Computed values

HF2⁻-induced cleavage of the Si-C bond of Si(OH)3-CF3 in water (cluster model of an as-deposited or plasma-treated low-k film), plus 3 explicit H2O, etchant conc. 1 M, proceeding associatively by ωB97M-V/SMD//B3LYP-D4 (remark: this method missed its lab check; the change with temperature is unreliable) -> Gibbs energy barrier at 80 °C (largest rise from the reactants or any minimum reached first) 65.8 kJ/mol, log10 of the Eyring rate per bond in s⁻¹ (80 °C, 1 mol/L of etchant) 3.1
the aqueous oxidation of the Ge-H bond of GeH3-H by H2O2 with F⁻, 3 further explicit waters, etchant at 1 mol/L, its parts already together, one-step oxidation by ωB97M-V/SMD//B3LYP-D4 (remark: this method missed its lab check; the change with temperature is unreliable; probably too high, as this functional overestimates saddles with a long O-O bond; ωB97M-V's barriers for Ge and SiGe are far above those from measured etch rates) -> Gibbs energy barrier at 80 °C (largest rise from the reactants or any minimum reached first) 172.4 kJ/mol, log10 of the Eyring rate per bond in s⁻¹ (80 °C, 1 mol/L of preassociated etchant) -12.6
the aqueous cleavage of the Si-N bond of SiF3-N(CH3)SiH3 (a cluster model of SiCN) by OH⁻, 3 further explicit waters, etchant at 1 mol/L, associative path by ωB97M-V/SMD//B3LYP-D4 (remark: this method missed its lab check; the change with temperature is unreliable; ωB97M-V's Si-N barriers are far below those from measured etch rates) -> Gibbs energy barrier at 80 °C (largest rise from the reactants or any minimum reached first) 49.2 kJ/mol, log10 of the Eyring rate per bond in s⁻¹ (80 °C, 1 mol/L of etchant) 5.6
silicon nitride wet-etch step in which water, aided by NH3, cleaves the Si-N bond of the model cluster Si(OH)2F-NHSiH3 in aqueous solution, plus 3 explicit H2O, etchant conc. 1 M, proceeding associatively by ωB97M-V/SMD//B3LYP-D4 (remark: this method missed its lab check; the change with temperature is unreliable; ωB97M-V's Si-N barriers are far below those from measured etch rates) -> Gibbs energy barrier at 80 °C (largest rise from the reactants or any minimum reached first) 47.1 kJ/mol, log10 of the Eyring rate per bond in s⁻¹ (80 °C, 1 mol/L of etchant) 5.9
HOAc-aided hydrolytic cleavage of Si-O in SiF3-OSi(OH)3 in water, SiF3-OSi(OH)3 being a cluster model of SiO2, plus 3 explicit H2O, etchant conc. 1 M, proceeding associatively by ωB97M-V/SMD//B3LYP-D4 (remark: this method missed its lab check; the change with temperature is unreliable; a lower path may exist) -> Gibbs energy barrier at 80 °C (largest rise from the reactants or any minimum reached first) 46.1 kJ/mol, log10 of the Eyring rate per bond in s⁻¹ (80 °C, 1 mol/L of etchant) 6.0
the aqueous cleavage of the Si-C bond of SiF3-C2H5 (a cluster model of a low-k film, as made or after a plasma) by water, 3 further explicit waters, in pure water, associative path by ωB97M-V/SMD//B3LYP-D4 (remark: this method missed its lab check; the change with temperature is unreliable) -> Gibbs energy barrier at 80 °C (largest rise from the reactants or any minimum reached first) 157.5 kJ/mol, log10 of the Eyring rate per bond in s⁻¹ (80 °C, in pure water) -10.4, Gibbs energy barrier at 160 °C (largest rise from the reactants or any minimum reached first) 171.0 kJ/mol, log10 of the Eyring rate per bond in s⁻¹ (160 °C, in pure water) -7.7
aqueous HF + H3O⁺ etch step on an oxidized Hf nitride surface (cluster HfF3-NHHf(OH)3, Hf-N bond broken), extra explicit H2O: 3, etchant: 1 mol/L, preassociated, pathway: metal binds incoming ligand first by ωB97M-V/SMD//B3LYP-D4 (remark: this method missed its lab check; the change with temperature is unreliable; the metal has fewer neighbors than in many solids, so may react far more easily than its film; the metal may hold too few waters; ωB97M-V's barriers on metals are below measured ones; forms with a further bridge, which can be much lower, were left out) -> Gibbs energy barrier at 80 °C (largest rise from the reactants or any minimum reached first) 47.8 kJ/mol, log10 of the Eyring rate per bond in s⁻¹ (80 °C, 1 mol/L of preassociated etchant) 5.8
aqueous cleavage of the Ti-O bond of TiF3-OSi(OH)3 (a cluster model of a silicate of Ti) by water, 3 extra explicit H2O, pure water, hydrolysis reaction by ωB97M-V/SMD//B3LYP-D4 (remark: this method missed its lab check; the change with temperature is unreliable; rough, as its top isn't a saddle; the metal has fewer neighbors than in many solids, so may react far more easily than its film; the metal may hold too few waters; ωB97M-V's barriers on metals are below measured ones; forms with a further bridge, which can be much lower, were left out) -> Gibbs energy barrier at 80 °C (largest rise from the reactants or any minimum reached first) 39.2 kJ/mol, log10 of the Eyring rate per bond in s⁻¹ (80 °C, in pure water) 7.1, Gibbs energy barrier at 160 °C (largest rise from the reactants or any minimum reached first) 38.7 kJ/mol, log10 of the Eyring rate per bond in s⁻¹ (160 °C, in pure water) 8.3
aqueous oxidation of the Ge-Si bond of GeH2-Si on an edge of a ten-atom cage cut from silicon and capped with H, as on a (100) face, with Si elsewhere (a cluster model of SiGe) by peracetic acid, 3 additional explicit water molecules, 1 M etchant, stepwise oxidation by ωB97M-V/SMD//B3LYP-D4 (remark: this method missed its lab check; the change with temperature is unreliable; ωB97M-V's barriers for Ge and SiGe are far above those from measured etch rates) -> Gibbs energy barrier at 80 °C (largest rise from the reactants or any minimum reached first) 121.4 kJ/mol, log10 of the Eyring rate per bond in s⁻¹ (80 °C, 1 mol/L of etchant) -5.1
water-phase oxidation of Si-H in SiH(NH2)2-H, a model cluster for hydrogen-rich nitride or for polysilazane, by H2O2, 3 additional explicit water molecules, 1 M etchant, stepwise oxidation by ωB97M-V/SMD//B3LYP-D4 (remark: this method missed its lab check; the change with temperature is unreliable) -> Gibbs energy barrier at 80 °C (largest rise from the reactants or any minimum reached first) 77.7 kJ/mol, log10 of the Eyring rate per bond in s⁻¹ (80 °C, 1 mol/L of etchant) 1.4
the aqueous cleavage of the Si-N bond of Si(NH2)2(OH)-N(SiH3)2 (a cluster model of silicon nitride) by HF2⁻ with NH4⁺, 3 further explicit waters, etchant at 1 mol/L, its parts already together, associative path by ωB97M-V/SMD//B3LYP-D4 (remark: this method missed its lab check; the change with temperature is unreliable; probably overstates the barrier, as another protonated group would leave first; another path, with a much lower barrier, may be taken instead; ωB97M-V's Si-N barriers are far below those from measured etch rates) -> Gibbs energy barrier at 80 °C (largest rise from the reactants or any minimum reached first) 82.7 kJ/mol, log10 of the Eyring rate per bond in s⁻¹ (80 °C, 1 mol/L of preassociated etchant) 0.6
OH⁻-mediated Si–O bond scission in the SiO2 model cluster SiF3-OSiH3 in water, no extra explicit waters, [etchant] = 1 mol/L, by an associative mechanism by ωB97M-V/SMD//B3LYP-D4 (remark: this method missed its lab check; the change with temperature is unreliable; with so few waters the barrier may be far off) -> Gibbs energy barrier at 80 °C (largest rise from the reactants or any minimum reached first) 92.8 kJ/mol, log10 of the Eyring rate per bond in s⁻¹ (80 °C, 1 mol/L of etchant) -0.9
the aqueous cleavage of the Si-Ge bond of Si(GeH3)(OH)2-GeH3 (a cluster model of SiGe) by water, 4 further explicit waters, in pure water, associative path by ωB97M-V/SMD//B3LYP-D4 (remark: this method missed its lab check; the change with temperature is unreliable; ωB97M-V's barriers for Ge and SiGe are far above those from measured etch rates) -> Gibbs energy barrier at 80 °C (largest rise from the reactants or any minimum reached first) 79.9 kJ/mol, log10 of the Eyring rate per bond in s⁻¹ (80 °C, in pure water) 1.0, Gibbs energy barrier at 160 °C (largest rise from the reactants or any minimum reached first) 95.5 kJ/mol, log10 of the Eyring rate per bond in s⁻¹ (160 °C, in pure water) 1.4
aqueous Si(OH)3-OSi(OH)3 + H3PO4 reaction (Si–O cleavage, SiO2 cluster model), no extra explicit waters, [etchant] = 1 mol/L, by an associative mechanism by ωB97M-V/SMD//B3LYP-D4 (remark: this method missed its lab check; the change with temperature is unreliable) -> Gibbs energy barrier at 80 °C (largest rise from the reactants or any minimum reached first) 87.1 kJ/mol, log10 of the Eyring rate per bond in s⁻¹ (80 °C, 1 mol/L of etchant) 0.0, Gibbs energy barrier at 160 °C (largest rise from the reactants or any minimum reached first) 103.3 kJ/mol, log10 of the Eyring rate per bond in s⁻¹ (160 °C, 1 mol/L of etchant) 0.5
rupture of the Ti–O bond of Ti(OH)3-OTi(OH)3 (a molecular model of TiO2) on attack by acetic acid in water, 3 additional explicit water molecules, 1 M etchant, pathway in which the metal first binds the incoming group by ωB97M-V/SMD//B3LYP-D4 (remark: this method missed its lab check; the change with temperature is unreliable; rough, as its top isn't a saddle; B3LYP-D4 and ωB97M-V disagree, so the saddle may be misplaced; the metal has fewer neighbors than in many solids, so may react far more easily than its film; the metal may hold too few waters; ωB97M-V's barriers on metals are below measured ones; forms with a further bridge, which can be much lower, were left out) -> Gibbs energy barrier at 80 °C (largest rise from the reactants or any minimum reached first, even off the path) 49.3 kJ/mol, log10 of the Eyring rate per bond in s⁻¹ (80 °C, 1 mol/L of etchant) 5.6
NH3-assisted hydrolysis of the Si–Si bond in the silicon cluster model Si(SiH3)2(OH)-SiH3 in aqueous solution, 3 additional explicit water molecules, 1 M etchant, direct pathway without adduct formation by ωB97M-V/SMD//B3LYP-D4 (remark: this method missed its lab check; the change with temperature is unreliable) -> Gibbs energy barrier at 80 °C (largest rise from the reactants or any minimum reached first) 77.0 kJ/mol, log10 of the Eyring rate per bond in s⁻¹ (80 °C, 1 mol/L of etchant) 1.5
breaking of the Y-O bond by aqueous F⁻ in yttrium silicate modeled as the cluster Y(OH)2(H2O)-OSi(OH)3, 3 additional explicit water molecules, 1 M etchant, pathway in which the metal first binds the incoming group by ωB97M-V/SMD//B3LYP-D4 (remark: this method missed its lab check; the change with temperature is unreliable; the metal has fewer neighbors than in many solids, so may react far more easily than its film; the metal may hold too few waters; ωB97M-V's barriers on metals are below measured ones; forms with a further bridge, which can be much lower, were left out) -> Gibbs energy barrier at 80 °C (largest rise from the reactants or any minimum reached first) 34.3 kJ/mol, log10 of the Eyring rate per bond in s⁻¹ (80 °C, 1 mol/L of etchant) 7.8
Si-Si bond breaking in Si(OH)2-Si by HF/H3O⁺ in water, edge site, ten-atom Si cage with H termination, (100)-face cluster model, 3 extra explicit H2O, [preassociated etchant] = 1 M, associative mechanism by ωB97M-V/SMD//B3LYP-D4 (remark: this method missed its lab check; the change with temperature is unreliable; a lower path may exist) -> Gibbs energy barrier at 80 °C (largest rise from the reactants or any minimum reached first) 91.7 kJ/mol, log10 of the Eyring rate per bond in s⁻¹ (80 °C, 1 mol/L of preassociated etchant) -0.7
the aqueous oxidation of the Si-Ge bond of SiH2(GeH3)-GeH3 (a cluster model of SiGe) by HOCl, 3 further explicit waters, etchant at 1 mol/L, one-step oxidation by ωB97M-V/SMD//B3LYP-D4 (remark: this method missed its lab check; the change with temperature is unreliable; only the oxidant's O transfer was searched, and its Cl transfer may be much faster; ωB97M-V's barriers for Ge and SiGe are far above those from measured etch rates) -> Gibbs energy barrier at 80 °C (largest rise from the reactants or any minimum reached first) 115.6 kJ/mol, log10 of the Eyring rate per bond in s⁻¹ (80 °C, 1 mol/L of etchant) -4.2
Hf(OH)3–OHf(OH)3 + H2O (aqueous Hf–O cleavage, HfO2 cluster model), 2 extra explicit H2O, pure water, hydrolysis reaction by ωB97M-V/SMD//B3LYP-D4 (remark: this method missed its lab check; the change with temperature is unreliable; the metal has fewer neighbors than in many solids, so may react far more easily than its film; the metal may hold too few waters; ωB97M-V's barriers on metals are below measured ones; forms with a further bridge, which can be much lower, were left out) -> Gibbs energy barrier at 80 °C (largest rise from the reactants or any minimum reached first) 53.8 kJ/mol, log10 of the Eyring rate per bond in s⁻¹ (80 °C, in pure water) 4.9, Gibbs energy barrier at 160 °C (largest rise from the reactants or any minimum reached first) 54.8 kJ/mol, log10 of the Eyring rate per bond in s⁻¹ (160 °C, in pure water) 6.3
the aqueous cleavage of the Si-O bond of Si(OH)3-OH by acid hydrolysis with H3O⁺, 2 further explicit waters, etchant at 1 mol/L, associative path by ωB97M-V/SMD//B3LYP-D4 (remark: this method missed its lab check; the change with temperature is unreliable; probably too high, as the hydronium must stay beside the bond) -> Gibbs energy barrier at 80 °C (largest rise from the reactants or any minimum reached first) 65.7 kJ/mol, log10 of the Eyring rate per bond in s⁻¹ (80 °C, 1 mol/L of etchant) 3.2, Gibbs energy barrier at 160 °C (largest rise from the reactants or any minimum reached first) 78.7 kJ/mol, log10 of the Eyring rate per bond in s⁻¹ (160 °C, 1 mol/L of etchant) 3.5
aqueous-phase scission of the silicon–germanium bond in Si(GeH3)(OH)2-GeH3 (a molecular model for SiGe) by the F⁻ ion, plus 2 explicit H2O, etchant conc. 1 M, proceeding associatively by ωB97M-V/SMD//B3LYP-D4 (remark: this method missed its lab check; the change with temperature is unreliable; ωB97M-V's barriers for Ge and SiGe are far above those from measured etch rates) -> Gibbs energy barrier at 80 °C (largest rise from the reactants or any minimum reached first) 28.5 kJ/mol, log10 of the Eyring rate per bond in s⁻¹ (80 °C, 1 mol/L of etchant) 8.7
Si–N bond rupture upon HF attack on the silicon nitride model compound Si(NH2)3-NH2 in aqueous media, 1 extra explicit H2O, etchant concentration 1 mol/L, stepwise via adduct by ωB97M-V/SMD//B3LYP-D4 (remark: this method missed its lab check; the change with temperature is unreliable; ωB97M-V's Si-N barriers are far below those from measured etch rates) -> Gibbs energy barrier at 80 °C (largest rise from the reactants or any minimum reached first) 20.7 kJ/mol, log10 of the Eyring rate per bond in s⁻¹ (80 °C, 1 mol/L of etchant) 9.8
combined attack of HF and H3O⁺ on a SiH2(GeH3)-GeH3 cluster representing SiGe with Si–Ge bond rupture in aqueous medium, 3 extra explicit H2O, [preassociated etchant] = 1 M, associative mechanism by ωB97M-V/SMD//B3LYP-D4 (remark: this method missed its lab check; the change with temperature is unreliable; ωB97M-V's barriers for Ge and SiGe are far above those from measured etch rates) -> Gibbs energy barrier at 80 °C (largest rise from the reactants or any minimum reached first) 138.5 kJ/mol, log10 of the Eyring rate per bond in s⁻¹ (80 °C, 1 mol/L of preassociated etchant) -7.6